Simulation summary

oxygen vacancy with 2 incorporated hydrogen atoms near the interface of amorphous HfO2 on amorphous SiO2, 5.5 Å into the amorphous SiO2 from interface 1 | r²SCAN (remark: one site in one model; not checked against measurements) | BE (positive if bound) vs. 2 separate interstitial H 4.0 Å into a-SiO2, EF at the a-HfO2 gap centre 1.50 eV | Eb (positive = bound) vs. 2 isolated interstitial H atoms 4.0 Å into a-SiO2, EF at the CBM of a-HfO2 -0.65 eV